Computed values

Na2Mn3Cl8 (R-3m), spins parallel
functional: B1WC
magnetic moment per atom: 1.15 Bohr magnetons per atom

CrHf4CN4 (I4mm, #107)
functional: MS0
magnetic moment per atom: 0.27 Bohr magnetons per atom

Cu9FeTi2 (P4/mmm, #123), keeping the Ti2FeNi9 lattice
functional: DFT-PBEsol
remark: doubtful
magnetic moment per atom: 0.19 Bohr magnetons per atom

Al2Ir2FeMnNb2 (P-4m2, #115), +1.5% biaxial strain in (001), no Poisson relaxation
functional: DFT-HSE06
magnetic moment per atom: 0.18 Bohr magnetons per atom

Cu9Mn2Sb (P4/mmm, #123), under 1.5 GPa pressure
functional: OFR2
magnetic moment per atom: 0.71 Bohr magnetons per atom

Sn2InNi9 (P4/mmm, #123)
functional: DFT (LDA)
remark: doubtful: the smearing may have much effect on the result
magnetic moment per atom: 0.00 Bohr magnetons per atom

RuCr3 (Pm-3n, #223), keeping the Cr3Co lattice
functional: OFR2
magnetic moment per atom: 0.00 Bohr magnetons per atom

Ruddlesden-Popper FeSr2O4, FM configuration
functional: DFT (LDA)
magnetic moment per atom: 0.41 Bohr magnetons per atom